First-principles data

crystal, case, method, remark, CBM depth below vacuum [eV]
GeBi2Se2Te2, sheet, optB88-vdW, doubtful, 4.61
SnGeS2, "sheet, +1.5% uniaxial strain in its plane, at right angles to a shortest lattice vector, other dimensions held", DFT-LDA, -, 4.16
GaIn₃Se₄, nanosheet, DFT (PBE), doubtful, 4.20
Sn₃S₄Se₂, nanosheet, DFT (PBE), doubtful, 5.02
HfSSe, "sheet, +0.8% biaxial strain in its plane", HSE06@PBE, -, 4.71
Sc₂Bi₂SeS₃Te₂, nanosheet, revPBE, -, 5.02
ScSbSe₂Te, nanosheet, RPBE, doubtful, 4.84
GeInSbTe₄, nanosheet, HSE06@PBE, doubtful, 4.90
MoSSe, nanosheet, HSEsol, doubtful, 3.50
GeSSe, "nanosheet, on the lattice of HfSSe", HSE06 hybrid DFT, doubtful, 5.96
GST124, "nanosheet, on the lattice of SnSb2Te4", HSE06@PBE, -, 4.24
PtSnSe₂S₂, nanosheet, HSE06@PBE, -, 4.45
W₂SeTe₃, nanosheet, HSE06@PBE, doubtful, 3.09
GeSb₂S₄, nanosheet, r2SCAN+rVV10, doubtful, 4.87
palladium selenite, nanosheet, DFT (PBEsol), -, 4.15
hafnium nitride bromide, "nanosheet, +2% biaxial strain in its plane", DFT (PBEsol), -, 4.39